Simulation summary

Al(Me-amd) adsorbed on Al/Ru-terminated RuAl(110), Me-amd: N,N'-dimethylacetamidinate by rev-vdW-DF2 => minimum bond length from adsorbed-species aluminum to surface ruthenium 2.49 angstrom, shortest bond from adsorbate Al to surface Al 2.87 angstrom, maximum Al–N bond distance in the adsorbate 1.94 angstrom, maximum C–N bond distance in the adsorbate 1.44 angstrom, Al-C bond length of the adsorbed species 2.36 angstrom, adsorbate C–C bond length 1.50 angstrom